Simulation summary

When GaPt6Ba2B (R-3m) is calculated with r2SCAN, the N(EF) is 0.39 per eV per atom. We ran r2SCAN+rVV10 on NaTeI4 (I-4m2) and found that its density of states at the Fermi level with spin-orbit coupling is 0.17 per eV per atom.